Task: estimate the DFT-PBEsol result for BeMg₂O₃ (Imm2, no. 44).
Answer: formation energy -2.60 eV atom⁻¹

Q: What does SevenNet-l3i5 (machine-learned potential) give for Mg3Pt2Ag (P4/mmm)?
A: The formation energy is -0.67 eV atom⁻¹.

Q: What does DFT-PBEsol give for CaAu₄P₂ (R3̄m, no. 166)?
A: The formation energy is -0.28 eV atom⁻¹.

Task: estimate the DFT-PBEsol result for LaYPd₂ (Fm3̄m, no. 225).
Answer: formation energy -0.75 eV atom⁻¹

Task: estimate the r2SCAN+D3(BJ) result for Rb₅AuO₂Te (P4/mmm, no. 123) (remark: doubtful: it includes the strain energy of another functional's geometry).
Answer: formation energy -1.21 eV atom⁻¹

Q: What does optPBE-vdW give for HfTa₂V₃C₃ (P3m1, no. 156)?
A: The formation energy is -0.52 eV atom⁻¹.

Task: estimate the hybrid DFT (HSE06) result for Ba₂SrIn₂As₄ (C2/m, no. 12).
Answer: formation energy -0.99 eV atom⁻¹

Task: estimate the r2SCAN+rVV10 result for Mg₂CdN₂ (C2/m, no. 12).
Answer: formation energy -0.47 eV atom⁻¹

Task: estimate the r2SCAN+rVV10+SOC result for TlInF₂ (Imma, no. 74).
Answer: formation energy -1.81 eV atom⁻¹

Task: estimate the PET-OMat-S (machine-learned potential) result for SiC (P3m1, no. 156).
Answer: formation energy -0.26 eV atom⁻¹
In experiments on SiC (3C, F-43m), the formation enthalpy is -62.7 kJ/mol (298 K).

Task: estimate the DFT-PBEsol result for Ca₆MgCd₃In₂ (I4mm, no. 107).
Answer: formation energy -0.37 eV atom⁻¹

Task: estimate the DFT (r2SCAN) result for Nb6IrPd (I4/mmm).
Answer: formation energy -0.22 eV atom⁻¹